Calculated properties

Calculations on Au4Al5Ga3 (P-42m) with PET-OMat-S (machine-learned potential) yield an energy of formation of -0.37 eV per atom.